Simulation summary

We ran scalar-relativistic r2SCAN on an isolated neutral Ne–Re atom pair (state: lowest found, energy reference: free atoms) (remark: not checked against measurements) and found that its interaction energy ΔE_int at 0.25 Å is 7168.1 eV, its interaction energy ΔE_int at 0.3 Å is 4596.1 eV, its interaction energy ΔE_int at 0.35 Å is 3054.2 eV, its interaction energy ΔE_int at 0.4 Å is 2113.3 eV, its interaction energy ΔE_int at 0.45 Å is 1508.4 eV and its interaction energy ΔE_int at 0.5 Å is 1096.9 eV.